compound  symmetry  method  result
YAuGe (yttrium gold germanide)  No. 186  r2SCAN, with independent particles  film's extinction coefficient k at 193 nm 2.06; film's refractive index n at 193 nm 1.43; thickness for an optical density of 3 at 193 nm 53 nm
Ba₂YAs₃ (barium yttrium arsenide)  No. 12  r2SCAN, with independent particles  film's extinction coefficient k at 193 nm 1.91; film's refractive index n at 193 nm 1.91
In₃SbTe₃  No. 214  r2SCAN+rVV10, with independent particles  film's extinction coefficient k at 193 nm 1.75; film's refractive index n at 193 nm 1.38
MgZr₈ intermetallic  No. 12  r2SCAN, with independent particles  film's extinction coefficient k at 193 nm 1.89; film's refractive index n at 193 nm 0.85; thickness for an optical density of 3 at 193 nm 61 nm
La₂Ni₃Rh intermetallic  No. 166  r2SCAN, with independent particles  film's extinction coefficient k at 193 nm 2.29; film's refractive index n at 193 nm 0.87; thickness for an optical density of 3 at 193 nm 50 nm
CdInAsS  No. 160  r2SCAN with the gap of HSE06, with independent particles  film's extinction coefficient k at 193 nm 1.92; film's refractive index n at 193 nm 1.97
Y₃CoO₆ (yttrium cobalt oxide)  No. 148  r2SCAN with the gap of HSE06, with independent particles  film's extinction coefficient k at 193 nm 0.86; film's refractive index n at 193 nm 2.33
TiW₃P₄ (titanium tungsten phosphide)  No. 6  r2SCAN, with independent particles  film's extinction coefficient k at 193 nm 2.38; film's refractive index n at 193 nm 2.46; thickness for an optical density of 3 at 193 nm 43 nm
Ti2In2N  P-3m1  r2SCAN, with independent particles  film's extinction coefficient k at 193 nm 2.03; film's refractive index n at 193 nm 0.80
TiV6Cr  Pm-3  r2SCAN, with independent particles  film's extinction coefficient k at 193 nm 2.31; film's refractive index n at 193 nm 0.89
MgCd₂ZnTe₄ (magnesium cadmium zinc telluride)  No. 121  r2SCAN with the gap of HSE06, with independent particles  film's extinction coefficient k at 193 nm 2.11; film's refractive index n at 193 nm 2.05
V8O  P42/mnm  r2SCAN+rVV10, with independent particles  film's extinction coefficient k at 193 nm 2.39; film's refractive index n at 193 nm 0.83
GaGeO₃  No. 162  r2SCAN with the gap of HSE06, with independent particles  film's extinction coefficient k at 193 nm 0.44; film's refractive index n at 193 nm 2.16
Fe3Co  P4/mmm  r2SCAN, with independent particles  film's extinction coefficient k at 193 nm 1.63; film's refractive index n at 193 nm 0.84
Hf7TiO16  P1  r2SCAN with the gap of HSE06, with independent particles  film's extinction coefficient k at 193 nm 0.30; film's refractive index n at 193 nm 2.67
Ca₂AlGe₃ (calcium aluminum germanide)  No. 62  r2SCAN, with independent particles  film's extinction coefficient k at 193 nm 2.12; film's refractive index n at 193 nm 1.13
Ni2GaAl2  P-3m1  r2SCAN, with independent particles  film's extinction coefficient k at 193 nm 2.30; film's refractive index n at 193 nm 1.44
PrMn2Ge2  I4/mmm  r2SCAN, with independent particles  film's extinction coefficient k at 193 nm 2.16; film's refractive index n at 193 nm 1.66
CsAuP (cesium gold phosphide)  No. 64  r2SCAN+rVV10 with the gap of HSE06, with independent particles  film's extinction coefficient k at 193 nm 1.70; film's refractive index n at 193 nm 1.52
Sr₇In₃N₂ (strontium indium nitride)  No. 65  r2SCAN, with independent particles  film's extinction coefficient k at 193 nm 1.12; film's refractive index n at 193 nm 0.81
Sr₂MgIrO₆ (strontium magnesium iridium oxide)  No. 87  r2SCAN with the gap of HSE06, with independent particles  film's extinction coefficient k at 193 nm 0.20; film's refractive index n at 193 nm 2.13
Mn₆Fe₇ intermetallic  No. 166  r2SCAN, with independent particles  film's extinction coefficient k at 193 nm 1.97; film's refractive index n at 193 nm 1.07
A15 Cr  -  r2SCAN, with independent particles  film's extinction coefficient k at 193 nm 2.50; film's refractive index n at 193 nm 0.84
Sr₂InOsO₆ (strontium indium osmium oxide)  No. 14  r2SCAN with the gap of HSE06, with independent particles  film's extinction coefficient k at 193 nm 0.55; film's refractive index n at 193 nm 2.26
CrB-type YSi  No. 63  r2SCAN, with independent particles  film's extinction coefficient k at 193 nm 2.41; film's refractive index n at 193 nm 1.57
B2 TiCo  Pm-3m  r2SCAN, with independent particles  film's extinction coefficient k at 193 nm 2.21; film's refractive index n at 193 nm 0.78; thickness for an optical density of 3 at 193 nm 52 nm
La₅Cu₂Au₃Al₁₅ intermetallic  No. 107  r2SCAN, with independent particles  film's extinction coefficient k at 193 nm 2.09; film's refractive index n at 193 nm 0.88
Pb₃GeS₄  No. 139  r2SCAN+rVV10 with the gap of HSE06, with independent particles  film's extinction coefficient k at 193 nm 1.85; film's refractive index n at 193 nm 0.86
Nd2Co2Al  Immm  r2SCAN, with independent particles  film's extinction coefficient k at 193 nm 1.73; film's refractive index n at 193 nm 1.19
CuPt-ordered InSb₀.₅As₀.₅  No. 160  r2SCAN+rVV10, with independent particles  film's extinction coefficient k at 193 nm 2.23; film's refractive index n at 193 nm 0.93
LiMnVO₄ (lithium manganese vanadium oxide)  No. 63  r2SCAN+U with the gap of HSE06, with independent particles  film's extinction coefficient k at 193 nm 0.97; film's refractive index n at 193 nm 2.16
NiAuIn₄ intermetallic  No. 123  r2SCAN, with independent particles  film's extinction coefficient k at 193 nm 1.73; film's refractive index n at 193 nm 0.78; thickness for an optical density of 3 at 193 nm 67 nm